formula; symmetry; system; theory; remark; result; measured
hafnium metal; Fm-3m; -; DFT-r2SCAN; -; "density of states within about 0.2 eV of the Fermi level 1.338 states/eV per atom; mean Fermi velocity 4.624 10⁵ m/s; shear modulus (Hill average) 49.84 GPa; Young's modulus (Hill average) 129.2 GPa; elastic constant C11 143.5 GPa; elastic constant C12 86.47 GPa"; "Hf (P63/mmc): shear modulus = 55.8 GPa (polycrystal, 293 K); Hf (hcp, P63/mmc): Young's modulus = 138 GPa"
ZnSiPSb; Pmm2; -; r²SCAN+D3(BJ); -; "density of states within about 0.2 eV of the Fermi level 0.158 states/eV per atom; mean Fermi velocity 3.497 10⁵ m/s"; -
V2Nb4C3 (vanadium niobium carbide); P-3m1; -; PW91; doubtful; density of states within about 0.2 eV of the Fermi level 0.546 states/eV per atom; -
Cd3B2Ge3C2; P-6m2; -; DFT (LDA); -; density of states within about 0.2 eV of the Fermi level 0.342 states/eV per atom; -
titanium(III) nitride; -; -; DFT-PBEsol; -; "density of states within about 0.2 eV of the Fermi level 0.401 states/eV per atom; mean Fermi velocity 7.385 10⁵ m/s"; -
Hf3Ru3As2P; P-6; +3% biaxial strain in the (11-20) plane; DFT-PBEsol; -; "density of states within about 0.2 eV of the Fermi level 0.540 states/eV per atom; mean in-plane stress, positive in tension 9.860 GPa"; -
intermetallic CoAg; P-6m2; -; DFT-r2SCAN; -; "density of states within about 0.2 eV of the Fermi level 0.481 states/eV per atom; mean Fermi velocity 5.735 10⁵ m/s; spin polarisation near the Fermi level -46.51 %; largest spin moment on one atom 1.990 μB"; -
tetragonal molybdenum digermanide; -; -; rSCAN; -; "density of states within about 0.2 eV of the Fermi level 0.167 states/eV per atom; mean Fermi velocity 4.175 10⁵ m/s"; -
intermetallic TaWNi6; P-6m2; -; DFT-PBEsol; -; density of states within about 0.2 eV of the Fermi level 0.586 states/eV per atom; -
intermetallic W2CoNi; Pmmm; +1.5% biaxial strain in the (001) plane; revTPSS; -; "density of states within about 0.2 eV of the Fermi level 0.752 states/eV per atom; mean Fermi velocity 3.635 10⁵ m/s"; -
WTiO4 (tungsten titanium oxide); Cmmm; +2% biaxial strain in the (010) plane; DFT-r2SCAN; -; "density of states within about 0.2 eV of the Fermi level 0.651 states/eV per atom; mean in-plane stress, positive in tension 11.57 GPa"; -
MnFe2PtGe2 (manganese iron platinum germanide); P3m1; -; r²SCAN+rVV10; -; "density of states within about 0.2 eV of the Fermi level 0.448 states/eV per atom; spin polarisation near the Fermi level -31.12 %; largest spin moment on one atom 3.512 μB"; -
ZrTiN2; R-3m; -; DFT-PBEsol; -; density of states within about 0.2 eV of the Fermi level 0.385 states/eV per atom; -
A15 Mo3Ga; -; -; DFT-PBEsol; -; density of states within about 0.2 eV of the Fermi level 0.446 states/eV per atom; -
hcp columbium; -; -; DFT (LDA); -; "density of states within about 0.2 eV of the Fermi level 1.335 states/eV per atom; mean Fermi velocity 5.089 10⁵ m/s"; -
intermetallic LiZnSn2; P-3m1; -; DFT-PBE; -; "density of states within about 0.2 eV of the Fermi level 0.352 states/eV per atom; mean Fermi velocity 8.850 10⁵ m/s"; -
VPtNi2Si4 (vanadium platinum nickel silicide); Pm; -; DFT (LDA); -; "density of states within about 0.2 eV of the Fermi level 0.605 states/eV per atom; largest spin moment on one atom 0.000 μB"; -
Sb2Ga3N3As2; R3m; -; DFT (LDA); -; density of states within about 0.2 eV of the Fermi level 0.187 states/eV per atom; -
HfMo2CN2; P3m1; -; DFT-PBEsol; -; density of states within about 0.2 eV of the Fermi level 0.495 states/eV per atom; -
fcc elemental ruthenium; -; -; DFT-r2SCAN; -; "density of states within about 0.2 eV of the Fermi level 1.038 states/eV per atom; mean Fermi velocity 7.068 10⁵ m/s; shear modulus (Hill average) 190.4 GPa; Young's modulus (Hill average) 479.9 GPa; elastic constant C11 499.9 GPa; elastic constant C12 250.6 GPa"; "Ru (P63/mmc): Young's modulus = 430 GPa; Ru (hcp, P63/mmc): shear modulus = 173 GPa"
Co2PdSi6 (cobalt palladium silicide); Immm; -; DFT-PBEsol; -; density of states within about 0.2 eV of the Fermi level 0.294 states/eV per atom; -
Ga2O2Se; I4/mmm; -; DFT-PBEsol; -; density of states within about 0.2 eV of the Fermi level 0.201 states/eV per atom; -
MoPtS4; P-6m2; -; DFT-PBEsol; -; density of states within about 0.2 eV of the Fermi level 0.546 states/eV per atom; -
TiNbSi4 (titanium niobium silicide); F222; +1.5% biaxial strain in the (100) plane; DFT-PBEsol; -; "density of states within about 0.2 eV of the Fermi level 0.279 states/eV per atom; energy relative to the unstrained cell 7.679 meV/atom; mean in-plane stress, positive in tension 5.839 GPa"; -